We ran r2SCAN meta-GGA on monoclinic Sc2InAlN4 [P2/m, #10] and found that its bulk modulus B is 216 GPa.

We ran G0W0+BSE on monoclinic C2BiO3 [C2/m, #12] and found that its Eb^exc of the direct-exciton ground state is 1.570 eV and its refractive index at λ = 589 nm from the Bethe–Salpeter equation is 2.060.

When cubic Pd2AlSn3 [Pn-3m, #224] is calculated with DFT (PBEsol), the Debye temperature (elastic) is 229.0 K.

When rhombohedral NiAlO3 [R-3, #148] is calculated with DFT (PBEsol), the mean atomic volume is 8.8 Å³/atom.